First-principles data

| formula | symmetry | case | functional | remark | result | expt. |
|---|---|---|---|---|---|---|
| Ge$_3$TeSe$_2$ | P3m1, No. 156 | temperature: 300 K | r²SCAN+rVV10 | - | lattice thermal conductivity κ$_L$ in the a direction 2.5 W/m·K; lattice thermal conductivity κ$_l$ in the b direction 2.5 W/m·K; c-axis lattice thermal conductivity 1.2 W/m·K | - |
| VSb(PO$_4$)$_2$ | P2$_1$/m, No. 11 | temperature: 300 K | r²SCAN+U | - | lattice thermal conductivity κ$_L$ in the a direction 3.1 W/m·K; lattice thermal conductivity κ$_l$ in the b direction 3.5 W/m·K; c-axis lattice thermal conductivity 3.9 W/m·K | - |
| alpha-IrSn$_4$ | - | temperature: 300 K | r2SCAN meta-GGA | metallic, and in good metals electrons carry most of the heat; the lattice part leaves out scattering by electrons, so may be too high | κ$_L$ 3.0 W/m·K; κ$_L$ (isotopically pure) 3.0 W/m·K; lattice thermal conductivity including grain-boundary scattering (100 nm grains) 1.7 W/m·K; lattice component of thermal diffusivity 1.7 mm²/s; heat capacity at constant volume (C$_v$) 1.72 MJ/(m³ K); heat-capacity-weighted anharmonic linewidth-to-frequency ratio in percent 1.5 | - |
| CuPtWO6 | Pc | at 600 K | r2SCAN meta-GGA | - | lattice thermal conductivity κ$_L$ in the a direction 3.9 W/m·K; lattice thermal conductivity κ$_l$ in the b direction 3.6 W/m·K; c-axis lattice thermal conductivity 4.7 W/m·K | - |
| orthorhombic lanthanum chromite | - | temperature: 300 K | r²SCAN+U | - | lattice thermal conductivity κ$_L$ in the a direction 6.6 W/m·K; lattice thermal conductivity κ$_l$ in the b direction 5.0 W/m·K; c-axis lattice thermal conductivity 6.8 W/m·K | thermal conductivity = 0.04 W/(cm K) (perovskite) |
| zinc-blende MgSe | F-43m | at 300 K | r²SCAN+rVV10 | - | κ$_L$ 25 W/m·K; κ$_L$ (isotopically pure) 28 W/m·K; lattice thermal conductivity including grain-boundary scattering (100 nm grains) 12 W/m·K; lattice component of thermal diffusivity 17 mm²/s; heat capacity at constant volume (C$_v$) 1.46 MJ/(m³ K); heat-capacity-weighted anharmonic linewidth-to-frequency ratio in percent 0.69 | - |
| Mg2GeO4 | Pnma | at 600 K | r2SCAN meta-GGA | - | κ$_L$ 3.9 W/m·K; κ$_L$ (isotopically pure) 4.0 W/m·K; lattice thermal conductivity including grain-boundary scattering (100 nm grains) 3.3 W/m·K; lattice component of thermal diffusivity 1.1 mm²/s; heat capacity at constant volume (C$_v$) 3.47 MJ/(m³ K); heat-capacity-weighted anharmonic linewidth-to-frequency ratio in percent 3.6 | - |
| CrAsS3 | Pnma | at 600 K | r²SCAN+rVV10 | - | κ$_L$ 3.1 W/m·K; κ$_L$ (isotopically pure) 3.1 W/m·K; lattice thermal conductivity including grain-boundary scattering (100 nm grains) 2.6 W/m·K; lattice component of thermal diffusivity 1.5 mm²/s; heat capacity at constant volume (C$_v$) 2.07 MJ/(m³ K); heat-capacity-weighted anharmonic linewidth-to-frequency ratio in percent 2.7 | - |